Simulation summary

According to r²SCAN+rVV10, NaSn3Se4 (Cmmm) has a crystal density of 5.66 g cm⁻³, a formation energy with respect to competing phases of 37 meV/atom, a cohesive energy of the solid of 3.41 eV/atom and a total DOS at the Fermi energy of 0.49 per eV per atom.
According to r2SCAN, Ni5Cu6 (C2/m) has a crystal density of 9.31 g cm⁻³, a formation energy with respect to competing phases of 50 meV/atom, a cohesive energy of the solid of 4.19 eV/atom and a total DOS at the Fermi energy of 0.82 per eV per atom.
At the r2SCAN level, rock-salt GaN (Fm-3m) shows a crystal density of 7.42 g cm⁻³, a formation energy with respect to competing phases of 475 meV/atom and a cohesive energy of the solid of 3.99 eV/atom. In experiments on GaN (wurtzite, P63mc), the density is 6.1 g/cm³ (300 K) and the cohesive energy is 4.48 eV per atom.
According to r²SCAN+U, melilite-type Ba2CuGe2O7 has a crystal density of 5.03 g cm⁻³ and a formation energy with respect to competing phases of 19 meV/atom.
According to r2SCAN, Ru2 Sc1 Zr1 (Fm-3m, #225) has a crystal density of 8.39 g cm⁻³, a formation energy with respect to competing phases of -10 meV/atom, a cohesive energy of the solid of 6.28 eV/atom and a total DOS at the Fermi energy of 0.39 per eV per atom.
At the r2SCAN level, L21 HoCu2In shows a crystal density of 9.61 g cm⁻³, a formation energy with respect to competing phases of 31 meV/atom and a total DOS at the Fermi energy of 0.32 per eV per atom.
According to r2SCAN, Tm2GaGe (P21/m) has a crystal density of 9.07 g cm⁻³, a formation energy with respect to competing phases of -5 meV/atom and a total DOS at the Fermi energy of 0.56 per eV per atom.
According to r²SCAN+U, Cu1 Fe1 O3 (C2/m, #12) has a crystal density of 5.38 g cm⁻³ and a formation energy with respect to competing phases of 141 meV/atom.
According to r2SCAN, In1 Te8 Zr4 (P-3m1, #164) has a crystal density of 5.27 g cm⁻³, a formation energy with respect to competing phases of 22 meV/atom, a cohesive energy of the solid of 4.30 eV/atom and a total DOS at the Fermi energy of 0.38 per eV per atom.
At the r2SCAN level, Zr4NiRu3 (Im-3m) shows a crystal density of 8.81 g cm⁻³, a formation energy with respect to competing phases of 52 meV/atom, a cohesive energy of the solid of 6.39 eV/atom and a total DOS at the Fermi energy of 0.39 per eV per atom.
At the r2SCAN level, O6 Sc5 (C2/m, #12) shows a crystal density of 4.19 g cm⁻³, a formation energy with respect to competing phases of 82 meV/atom, a cohesive energy of the solid of 6.81 eV/atom and a total DOS at the Fermi energy of 0.36 per eV per atom.
At the r2SCAN level, ScRuB4 (Cmmm) shows a crystal density of 5.56 g cm⁻³, a formation energy with respect to competing phases of 31 meV/atom, a cohesive energy of the solid of 6.52 eV/atom and a total DOS at the Fermi energy of 0.19 per eV per atom.
According to r²SCAN+rVV10, Bi1 Hg2 I2 (P21/c, #14) has a crystal density of 7.67 g cm⁻³, a formation energy with respect to competing phases of 77 meV/atom and a cohesive energy of the solid of 1.58 eV/atom.
At the r2SCAN level, ThSe (thorium monoselenide) (P4/nmm, #129) shows a crystal density of 9.81 g cm⁻³, a formation energy with respect to competing phases of -58 meV/atom, a cohesive energy of the solid of 5.96 eV/atom and a total DOS at the Fermi energy of 0.64 per eV per atom. Measurements on ThSe (NaCl type, Fm-3m) find a density of 10.16 g/cm³ (X-ray density, X-ray diffraction).
According to r2SCAN, ordered MgTe0.25Se0.5S0.25 (Pmn21, #31) has a crystal density of 3.19 g cm⁻³, a formation energy with respect to competing phases of 18 meV/atom and a cohesive energy of the solid of 3.54 eV/atom.
According to PBEsol, SmCuAl (P-62m) has a crystal density of 6.93 g cm⁻³, a formation energy with respect to competing phases of -31 meV/atom and a total DOS at the Fermi energy of 0.70 per eV per atom.
According to r2SCAN, orthorhombic neodymium gallium oxide has a crystal density of 7.52 g cm⁻³ and a formation energy with respect to competing phases of 0 meV/atom. Measurements on it find a density of 7.57 g/cm³ (orthorhombic, single crystal).
At the r2SCAN level, La5Ir2 (C2/c) shows a crystal density of 8.35 g cm⁻³, a formation energy with respect to competing phases of -2 meV/atom, a cohesive energy of the solid of 5.45 eV/atom and a total DOS at the Fermi energy of 1.03 per eV per atom.
At the r²SCAN+rVV10 level, InVO2(SeO3)2 (Pm) shows a crystal density of 4.60 g cm⁻³, a formation energy with respect to competing phases of -7 meV/atom and a cohesive energy of the solid of 4.54 eV/atom. In experiments on it, the density is 4.498 g/cm³ (calculated from cell, X-ray diffraction).
At the r²SCAN+rVV10 level, HoBr2F (Cmcm) shows a crystal density of 5.41 g cm⁻³ and a formation energy with respect to competing phases of 68 meV/atom.
According to r²SCAN+U, BaFe2O4 (barium monoferrite) (Cmc21, #36) has a crystal density of 4.77 g cm⁻³ and a formation energy with respect to competing phases of -24 meV/atom. Experiment gives BaFe2O4 (Cmc21) a density of 4.806 g/cm³ (orthorhombic, X-ray density, XRD Rietveld refinement).
According to rev-vdW-DF2, Mg1 Mo1 N2 (P63/mmc, #194) has a crystal density of 6.35 g cm⁻³ and a formation energy with respect to competing phases of -232 meV/atom.
At the r2SCAN level, Mg1 Sn1 Y1 (I4/mmm, #139) shows a crystal density of 5.02 g cm⁻³, a formation energy with respect to competing phases of -66 meV/atom, a cohesive energy of the solid of 3.71 eV/atom and a total DOS at the Fermi energy of 0.33 per eV per atom.
At the r²SCAN+U level, Gd2CuO4 (gadolinium copper oxide) (I4/mmm, #139) shows a crystal density of 8.20 g cm⁻³ and a formation energy with respect to competing phases of 8 meV/atom.